Calculated properties

crystal, system, functional, remark, result
Ba + W system (two neutral atoms in free space), "lowest electronic state found, relative to the separated-atom limit", scalar-relativistic LDA, not checked against measurements, E_int at R = 0.4 Å 8667.9 eV; E_int at R = 0.45 Å 5994.3 eV; E_int at R = 0.5 Å 4294.0 eV; E_int at R = 0.6 Å 2358.4 eV; E_int at R = 0.7 Å 1350.9 eV; E_int at R = 0.8 Å 798.9 eV
an isolated pair of neutral Al and Ag atoms, "lowest electronic state found, relative to the separate atoms", scalar-relativistic PBE0, not checked against measurements, E_int at R = 0.5 Å 1156.6 eV; E_int at R = 0.6 Å 659.7 eV; E_int at R = 0.7 Å 402.3 eV; E_int at R = 0.8 Å 255.5 eV; E_int at R = 0.9 Å 162.1 eV; E_int at R = 1 Å 101.2 eV
As + Sb system (two neutral atoms in free space), "lowest electronic state found, relative to the separated-atom limit", scalar-relativistic Hartree-Fock, not checked against measurements, E_int at R = 2.2 Å -0.259 eV
Ar + Ti system (two neutral atoms in free space), "lowest electronic state found, relative to the separated-atom limit", scalar-relativistic PBE0, not checked against measurements, E_int at R = 1.1 Å 57.60 eV; E_int at R = 1.2 Å 39.55 eV; E_int at R = 1.3 Å 27.38 eV; E_int at R = 1.4 Å 18.96 eV; E_int at R = 1.5 Å 13.06 eV; E_int at R = 1.6 Å 8.938 eV
an isolated pair of neutral Nb and Ir atoms, "lowest electronic state found, relative to the separate atoms", scalar-relativistic PBE0, "not checked against measurements; lacks spin-orbit coupling, which matters here", E_int at R = 1.1 Å 137.6 eV; E_int at R = 1.2 Å 82.19 eV; E_int at R = 1.3 Å 47.70 eV; E_int at R = 1.4 Å 26.19 eV; E_int at R = 1.5 Å 12.95 eV; E_int at R = 1.6 Å 4.913 eV
H + Sr system (two neutral atoms in free space), "lowest electronic state found, relative to the separated-atom limit", scalar-relativistic Hartree-Fock, not checked against measurements, E_int at R = 0.05 Å 7321.9 eV; E_int at R = 0.07 Å 4589.8 eV; E_int at R = 0.1 Å 2696.9 eV; E_int at R = 0.125 Å 1880.6 eV; E_int at R = 0.15 Å 1368.8 eV; E_int at R = 0.2 Å 791.5 eV
Na + Cu system (two neutral atoms in free space), "lowest electronic state found, relative to the separated-atom limit", scalar-relativistic Hartree-Fock, not checked against measurements, E_int at R = 1 Å 50.83 eV; E_int at R = 1.1 Å 31.62 eV; E_int at R = 1.2 Å 20.15 eV; E_int at R = 1.3 Å 13.20 eV; E_int at R = 1.4 Å 8.875 eV; E_int at R = 1.5 Å 6.092 eV
He + F system (two neutral atoms in free space), "lowest electronic state found, relative to the separated-atom limit", scalar-relativistic MP2, not checked against measurements, E_int at R = 0.05 Å 3830.4 eV; E_int at R = 0.07 Å 2469.3 eV; E_int at R = 0.1 Å 1502.0 eV; E_int at R = 0.125 Å 1073.8 eV; E_int at R = 0.15 Å 799.0 eV; E_int at R = 0.2 Å 473.4 eV